DFT results

threefold-coordinated Ga atom with one dangling bond and three As neighbours, near the interface between Al<sub>2</sub>O<sub>3</sub> and In<sub>0.5</sub>Ga<sub>0.5</sub>As(110), interface 1 (upper (110) face of In<sub>0.5</sub>Ga<sub>0.5</sub>As under Al<sub>2</sub>O<sub>3</sub>), 1.1 Å into In<sub>0.5</sub>Ga<sub>0.5</sub>As by TASK (remark: one site in one model; one charge is only metastable; a charge may be bound only by the small cell; the same calculation in HSE06 failed its lab check on Si and SiC) -> ε(+1/-1) − E<sub>VBM</sub>, In<sub>0.5</sub>Ga<sub>0.5</sub>As 0.87 eV, ε(0/-1) − E<sub>VBM</sub>, In<sub>0.5</sub>Ga<sub>0.5</sub>As 0.84 eV